First-principles data

[r2SCAN+SOC] ZrFe2SiC in Cmcm: magnetocrystalline anisotropy K = 0.68 MJ/m³, anisotropy energy E_ani = 0.13 meV per magnetic atom